| formula | symmetry | case | method | remark | substitution energy E$_{sub}$ [eV] |
|---|---|---|---|---|---|
| orthorhombic TiCoSn | Pnma, #62 | cadmium on the tin site, substituted fraction x = 1/8 | DFT-HSE06 | doubtful: it includes the strain energy of another functional's geometry | 1.45 |
| MoMnFeAl | P4mm | Cu substituting for Mn, 1 in 8 | DFT-HSE06 | - | -0.50 |